DFT results

CoSi2 (cobalt disilicide), [11-2]-oriented open step edge on the (111) face, fluorite structure, unreconstructed, Si-Co-Si trilayer-terminated terraces, single-layer step, vicinal (375) surface, terrace width 9.4 Å, most stable edge termination in PBEsol at mid-range chemical potentials, lowest-coordinated atom 5-fold Si, 1 excess Si per period relative to bulk and terraces, averaged over the 7-fold coordinated Co atoms (cutoff 2.76 Å) by PBEsol → outward relaxation perpendicular to the vicinal surface relative to the bulk-terminated position 0.04 Å, average relative bond-length change Δd/d_bulk -0.4 %, centroid of the occupied d-projected DOS with respect to EF -2.19 eV
aqueous cleavage of the Ge-N bond of Ge(OH)3-NHGeH3 (a cluster model of germanium oxynitride) by F⁻, 1 M etchant, 3 more waters treated explicitly, associative channel by ωB97M-V/C-PCM//B3LYP-D4 (remark: this method missed its lab check) → ΔG of the reactant complex vs. separated reactants (25 °C) 18.9 kJ/mol, activation free energy from the separated reactants to the first transition state (Ge–F bond formation) at 25 °C 27.9 kJ/mol, ΔG(INT1, adduct) at 25 °C relative to separated reactants 10.5 kJ/mol, ΔG(separated reactants → TS2) at 25 °C (H transfer) 39.6 kJ/mol, Gibbs free energy change from the separated reactants to the second intermediate, an adduct, at 25 °C 41.0 kJ/mol, ΔG(separated reactants → adduct IM3) at 25 °C 36.5 kJ/mol
Si(100)-2×1 surface saturated with H–Si–Si–OH dimers, all oriented the same way within a row, surface O atom (bonded to Si; accepting an H bond from O; 0.1 Å above the adsorbate-free surface's top heavy atom) beside reacted 1,3-dimethylimidazol-2-ylidene (turned into C5H9N2 (with H from the slab, with no bond to the surface)), adsorbate coverage of 0.85 per nm² by r²SCAN ΔSCF on r²SCAN+rVV10 geometries (remark: other products may be lower) → EB(O 1s) (adsorbate-free surface E_vac = 0, calibrated to one experimental line) 533.46 eV
zinc-blende AlAs (space group F-43m), O on As's site next to interstitial H, in its lowest form at each charge by HSE06 (remark: not checked against measurements) → (+2/0) charge transition level above the VBM at -1.5% hydrostatic volume change 0.123 eV, (+2/0) charge transition level above the VBM at +1.5% hydrostatic volume change 0.306 eV, defect level (+2/0) above Ev with -2% biaxial strain in the (001) plane, in the energetically preferred orientation 0.008 eV, defect level (+2/0) above Ev with +2% biaxial strain in the (001) plane, in the energetically preferred orientation 0.220 eV, (+2/0) charge transition level above the VBM at -1% strain under uniaxial stress along [110], most favorable defect orientation 0.133 eV, (+2/0) charge transition level above the VBM at +1% strain under uniaxial stress along [110], most favorable defect orientation 0.186 eV
GaP (gallium phosphide) (space group F-43m), Frank partial bounding an intrinsic stacking fault, Burgers vector 1/3⟨111⟩, line along ⟨110⟩, fault plane (111), core structure: 5/7 ring, with every atom fourfold, dipole array with cores 16 Å apart by dielectric-dependent r²SCAN hybrid on r²SCAN geometries (remark: the same calculation in r2SCAN missed its lab check; the cell has little or no gap, so it may not be converged; an electronic state is unsure; the structures' cores lie at unlike spacings) → average excess core energy per unit length of the Ga and P cores over the most stable r2SCAN structure 0.194 eV/Å
NH2/H-terminated AlN(10-10) (one NH2 on each surface Al, one H on each surface N), band of the antisymmetric N-H stretch of weakly hydrogen-bonded NH2 bonded to Al (6 modes per cell) at the reacting site before the step N-H* + MoO2Cl2 → N-MoO2Cl* + HCl, computational cell 0.9 nm² in area by PBEsol → mean length of the bonds involved in the stretch 1.024 Å
amorphous indium gallium zinc oxide with an atomic ratio of In:Ga:Zn = 3:1:2, O atom (bonded to 4 In; 3.37 Å from the defect) at an O vacancy holding one H (charge +1; as H on metal; the missing O was bonded to 3 In; nearest metals In at 2.0 Å, In at 2.0 Å, In at 2.2 Å, Ga at 3.5 Å and Zn at 3.7 Å) by r2SCAN (remark: such values missed their lab check; a learned potential made the glass) → nuclear quadrupole coupling constant C_Q of ¹⁷O 3.53 MHz, quadrupolar asymmetry 0.57
LiMgPdSn (space group F-43m) by RPBE + Boltzmann transport with electron-phonon scattering (remark: the same calculation in r2SCAN missed its lab check on Hall coefficients for a constant mean free path) → ordinary Hall effect (OHE) coefficient at 295 K (weak field, negative for electrons) 2.06 ×10⁻¹⁰ m³/C, lattice-scattering-limited Hall mobility at 295 K 21 cm²/Vs
an adlayer of atomic P on Ni-terminated δ-Ni2Si(100) (axes b < a < c), 1.05 nm² cell by RPBE//rev-vdW-DF2 (remark: not checked against measurements) → E_f per adsorbate at 1.0 nm⁻² (average, referenced to PH3(g) and H2(g)) -1.13 eV, E_f per adsorbate at 3.8 nm⁻² (average, referenced to PH3(g) and H2(g)) -0.75 eV, E_f per adsorbate at 5.7 nm⁻² (average, referenced to PH3(g) and H2(g)) -0.68 eV, E_f per adsorbate at 7.6 nm⁻² (average, referenced to PH3(g) and H2(g)) -0.58 eV, E_f per adsorbate at 9.6 nm⁻² (average, referenced to PH3(g) and H2(g)) -0.50 eV, E_f per adsorbate at 13.4 nm⁻² (average, referenced to PH3(g) and H2(g)) -0.23 eV
single F atom on a pristine freestanding 1H-WS2 monolayer by RPBE-D3(0) on r²SCAN+rVV10 geometries (remark: barely checked against measurements) → E_ads at the preferred site (vs. isolated atom, > 0 if bound) 1.40 eV, energy relative to ½ F2 (at its deepest site) -0.42 eV
reduced-density amorphous InGaZnO4 (ρ = 5.53 g cm⁻³), In atom (bonded to 5 O; 3.72 Å from the defect) at interstitial H (charge -1; as H on metal; nearest metals In at 1.9 Å, In at 2.0 Å, In at 3.6 Å, In at 3.7 Å and In at 3.7 Å) by HSE06 on r²SCAN geometries (remark: such values missed their lab check, which had only other elements; a learned potential made the glass; usually not the lowest form at this charge) → C_Q(¹¹⁵In) -293 MHz
amorphous indium gallium zinc oxide with an atomic ratio of In:Ga:Zn = 3:1:1, Zn atom (bonded to 4 O at 1.96 to 2.04 Å), defect-free quenched configuration #4 by r2SCAN (remark: such values missed their lab check; a learned potential made the glass) → ⁶⁷Zn NMR quadrupolar coupling parameter C_Q 20.6 MHz, quadrupolar asymmetry 0.44